[MACE-MPA-0 (machine-learned potential)] Co3Cr2Fe3Mn3Si5 in R3m: elastic Debye temperature = 567.1 K